Relaxed structures from a DFT study of Cr on Hf's site in HfZrO4 (P21)

They can include metastable forms and reference structures, such as a clean host or a free molecule. Learned potentials proposed many of the starting structures, and made any amorphous part.

A periodic cell (CrHf15O64Zr16, charge -1, atomic moments summing to 2.7 μB), relaxed in r2SCAN with forces of up to 0.14 eV/Å left:
96
Lattice="-0.0046 0 10.5321 10.0993 0 5.2652 -0.0023 10.1551 5.266" pbc="T T T"
O 2.138 0.66 1.9
Zr 1.158 2.52 2.416
Zr 3.861 0.005 2.783
O 2.883 3.217 3.32
O 0.185 1.284 3.858
O 5.219 1.272 3.854
O 0.193 6.381 3.876
O 0.19 3.83 4.056
O 2.847 0.732 4.551
O 7.862 0.749 4.561
O 2.863 5.793 4.576
Hf 3.859 2.54 5.089
Hf 1.166 0.018 5.424
Hf 6.206 0.012 5.442
Hf 1.172 5.086 5.438
O 2.186 3.286 5.946
O 7.242 3.267 5.966
O 2.235 8.302 5.969
O 4.83 1.277 6.465
O 9.845 1.302 6.497
O 4.87 6.342 6.464
O 4.864 3.81 6.677
O 2.135 0.706 7.184
O 7.176 0.698 7.201
O 2.155 5.777 7.199
O 7.21 5.784 7.19
Zr 6.22 2.538 7.736
Zr 1.152 2.555 7.736
Zr 1.189 7.625 7.748
Zr 6.249 7.624 7.739
Zr 8.937 0.036 8.023
Zr 3.813 0.002 8.1
Zr 3.865 5.074 8.075
Zr 8.922 5.107 8.075
O 2.883 3.228 8.604
O 7.928 3.265 8.604
O 2.906 8.311 8.61
O 7.974 8.313 8.61
O 0.042 1.39 9.01
O 5.194 1.262 9.132
O 5.235 6.344 9.124
O 0.182 6.375 9.145
O 5.221 3.796 9.346
O 0.191 3.857 9.336
O 0.198 8.909 9.32
O 5.256 8.885 9.331
O 7.888 0.757 9.806
O 2.847 5.821 9.837
O 7.907 5.831 9.839
O 2.797 0.677 9.861
Hf 8.923 2.555 10.349
Hf 3.824 2.496 10.365
Hf 3.879 7.622 10.371
Hf 8.971 7.673 10.362
Hf 6.227 0.013 10.698
Hf 1.159 5.107 10.714
Hf 6.226 5.072 10.694
O 2.189 3.301 11.226
O 7.244 3.277 11.226
O 2.196 8.362 11.23
O 7.272 8.377 11.234
O 4.845 1.266 11.731
O 9.9 1.285 11.683
O 4.856 6.347 11.722
O 9.904 6.372 11.74
O 4.866 3.805 11.944
O 9.9 3.829 11.932
O 4.861 8.887 11.936
O 9.978 8.91 11.916
O 7.207 0.72 12.444
O 2.148 5.8 12.466
O 7.199 5.787 12.451
Zr 6.229 2.551 13.007
Zr 6.238 7.633 12.99
Zr 1.177 7.664 13.018
Zr 8.929 0.032 13.336
Zr 3.851 5.073 13.323
Zr 8.907 5.104 13.34
O 7.903 3.302 13.886
O 2.924 8.279 13.866
O 7.963 8.318 13.854
O 5.236 6.34 14.383
O 5.221 3.81 14.609
O 5.268 8.883 14.597
O 0.25 8.961 14.623
O 7.897 5.842 15.109
Hf 8.945 2.522 15.622
Hf 3.913 7.601 15.617
Hf 8.928 7.644 15.626
Hf 6.232 5.06 15.965
Cr 1.293 9.943 16.12
O 7.254 8.37 16.5
O 9.895 6.383 17.013
O 9.912 3.842 17.193
O 4.875 8.881 17.201
O 9.916 8.911 17.194
